With r²SCAN, we obtain for Sr2CaNpO6 [P21/c] a calculated direct gap Eg^dir of 2.25 eV and a calculated band-gap energy (incl. SOC) of 1.91 eV.

Calculations on the strontium calcium sulfide Sr2CaS3 [P-3m1, no. 164] with HSE06 yield a calculated direct gap Eg^dir of 4.04 eV and a calculated band-gap energy (incl. SOC) of 3.36 eV.

Calculations on the rubidium indium tin oxide Rb3In3SnO8 [R-3m, no. 166] with HSE06 yield a calculated direct gap Eg^dir of 3.84 eV, a calculated band-gap energy (incl. SOC) of 3.72 eV and a calculated lowest direct bandgap including spin-orbit interaction of 3.84 eV.

With HSE06, we obtain for the mercury phosphide HgP2 [P2_1/c, no. 14] a calculated direct gap Eg^dir of 0.84 eV, a calculated band-gap energy (incl. SOC) of 0.71 eV and a calculated lowest direct bandgap including spin-orbit interaction of 0.85 eV.

With HSE06, we obtain for K3Nd2YSe6 [C2/m] (remark: 4f levels left out) a calculated direct gap Eg^dir of 3.12 eV.

Calculations on Pr2MoTe4O14 [P-1] with HSE06 (remark: 4f levels left out) yield a calculated direct gap Eg^dir of 4.70 eV, a calculated band-gap energy (incl. SOC) of 4.41 eV and a calculated lowest direct bandgap including spin-orbit interaction of 4.67 eV.

With r2SCAN+rVV10, we obtain for Mg3(TeO3)2Cl2 [C2/m] a calculated direct gap Eg^dir of 3.96 eV and a calculated band-gap energy (incl. SOC) of 3.93 eV.

With HSE06, we obtain for the thallium indium protactinium chloride TlInPaCl6 [P-31c, no. 163] a calculated direct gap Eg^dir of 3.38 eV.